At the DFT-PBEsol level, Li₂HfPt₂Ag(001) surface [P4/mmm] shows a surface energy of 1.02 J/m².
At the DFT-r2SCAN level, Ba₂AgO₄(001) surface [I4/mmm] shows a surface energy of 0.48 J/m².